Calculated properties

Calculations on MgYAu2 (P6_3/mmc) with DFT-PBEsol yield a formation energy of -0.79 eV/atom. Calculations on C4H15B11Br6Si (P-1) with r2SCAN+D3(BJ) (remark: doubtful: the cell isn't fully relaxed) yield a formation energy of -0.37 eV/atom. Calculations on C4N5S3 (P-1) with DFT (r2SCAN) (remark: doubtful: it includes the strain energy of another functional's geometry) yield a formation energy of 0.33 eV/atom. Calculations on Mn2FeGa3 (P4/mmm) with TPSS (remark: doubtful: it includes the strain energy of another functional's geometry) yield a formation energy of -0.19 eV/atom. With RPA@r2SCAN, we obtain for GaBPAs (Pmm2) a formation energy of -0.19 eV/atom. Calculations on double perovskite Ba2ScNbO6 with DFT-PBEsol yield a formation energy of -3.27 eV/atom. With DFT (r2SCAN), we obtain for Ti5Se4 (I4/m) a formation energy of -1.18 eV/atom. Calculations on Ti3ZrBi2P2 (P3m1) with hybrid DFT (HSE06) yield a formation energy of -0.92 eV/atom. With hybrid DFT (HSE06), we obtain for Ti2TaMoRh2 (P4mm) a formation energy of -0.47 eV/atom. With DFT (LDA), we obtain for SnWMoS6 (P3m1) (remark: doubtful: it includes the strain energy of another functional's geometry) a formation energy of -0.58 eV/atom. With PET-OMat-S (machine-learned potential), we obtain for Y8C2BiAs3 (Amm2) a formation energy of -0.81 eV/atom. Calculations on Ag2CuAsSe4 (Ama2) with DFT (r2SCAN) (remark: doubtful: it includes the strain energy of another functional's geometry) yield a formation energy of -0.06 eV/atom.